{"formula": "hafnon (HfSiO4)", "case": "H_i-V_Hf pair, charge 0, spin 1/2, about C1 symmetry, nucleus: O with 1 Si at 1.70 Å and 1 Hf at 2.40 Å, with the most spin", "xc": "HSE06", "remark": "this charge is never the stable one", "local p-channel spin population (PAW-sphere projection) [electrons]": 0.701}
{"formula": "o-HfO2", "sg": "Pca2_1", "case": "Al_Hf, charge +1, spin 1, about C1 symmetry, nucleus: O with 1 Al at 2.02 Å and 2 Hf at 2.16 to 2.31 Å, with the most spin, mean of 2 alike", "xc": "HSE06", "remark": "a lower, rearranged state exists; the electron may be partly the host's own", "local p-channel spin population (PAW-sphere projection) [electrons]": 0.663}
{"formula": "monoclinic ZrO2", "sg": "P2_1/c", "case": "Cu_Zr, charge -2, spin 1/2, about C1 symmetry, nucleus: O with 1 Cu at 1.94 Å and 2 Zr at 2.01 to 2.11 Å, 1.94 Å from the atom with the most spin", "xc": "HSE06", "local p-channel spin population (PAW-sphere projection) [electrons]": 0.054}
{"formula": "bixbyite In2O3", "case": "H_i-N_O pair, charge +1, spin 1/2, about C1 symmetry, nucleus: N with 4 In at 2.15 to 2.55 Å, part of the defect and with the most spin", "xc": "HSE06", "remark": "this charge is never the stable one", "local p-channel spin population (PAW-sphere projection) [electrons]": 0.536}
{"formula": "α-quartz GeO2", "sg": "P3_121", "case": "V_O-V_O pair, charge -1, spin 1/2, about C2 symmetry, nucleus: O with 2 Ge at 1.72 to 1.80 Å, 3.78 Å from the atom with the most spin, mean of 2 alike", "xc": "HSE06", "local p-channel spin population (PAW-sphere projection) [electrons]": 0.031}
{"formula": "wurtzite GaN", "case": "Ni_i, charge +1, spin 1/2, about Cs symmetry, nucleus: N with 4 Ga at 1.94 to 2.07 Å and 1 Ni at 1.98 Å, 1.98 Å from the atom with the most spin, mean of 2 alike", "xc": "HSE06", "local p-channel spin population (PAW-sphere projection) [electrons]": 0.015}
{"formula": "α-quartz SiO2", "sg": "P3_221", "case": "Ge_Si-B_Si pair, charge +1, spin 1, about C1 symmetry, nucleus: O with 1 B at 1.45 Å and 1 Si at 1.68 Å, 2.36 Å from the atom with the most spin", "xc": "HSE06", "remark": "HSE06, which gave the structure, may spread the hole too far", "local p-channel spin population (PAW-sphere projection) [electrons]": 0.440}
{"formula": "ZnGaInO4", "sg": "P2/m", "case": "V_In, Ga and Zn ordered in rows, charge 0, spin 1/2, on the In site with 6 O at a mean 2.19 Å, about C1 symmetry, nucleus: O with 2 Ga at 1.87 to 1.91 Å and 1 Zn at 2.00 Å, 2.76 Å from the atom with the most spin", "xc": "HSE06", "remark": "the state is in doubt", "local p-channel spin population (PAW-sphere projection) [electrons]": 0.013}
{"formula": "alpha-Al2O3", "sg": "R-3c", "case": "H_i-H_i pair, charge +1, spin 1/2, about C1 symmetry, nucleus: O with 1 H at 1.06 Å and 4 Al at 1.91 to 2.15 Å, 2.14 Å from the atom with the most spin", "xc": "HSE06", "remark": "this charge is never the stable one", "local p-channel spin population (PAW-sphere projection) [electrons]": 0.088}
{"formula": "rutile SnO2", "sg": "P42/mnm", "case": "N on O's site, charge +2, spin 1/2, about C1 symmetry, nucleus: O with 3 Sn at 2.07 to 2.09 Å, 2.55 Å from the atom with the most spin", "xc": "HSE06", "remark": "this charge is never the stable one", "local p-channel spin population (PAW-sphere projection) [electrons]": 0.042}
{"formula": "wurtzite AlN", "sg": "P6_3mc", "case": "H_i-C_N pair, charge +1, spin 1/2, about Cs symmetry, nucleus: N with 4 Al at 1.87 to 1.90 Å, 3.03 Å from the atom with the most spin, mean of 2 alike", "xc": "HSE06", "local p-channel spin population (PAW-sphere projection) [electrons]": 0.038}
{"formula": "wurtzite ZnO", "sg": "P63mc", "case": "C on O's site, charge +1, spin 3/2, about C3v symmetry, nucleus: O with 4 Zn at 1.93 to 2.00 Å, 3.22 Å from the atom with the most spin, mean of 9 alike", "xc": "HSE06", "remark": "this charge is never the stable one", "local p-channel spin population (PAW-sphere projection) [electrons]": 0.037}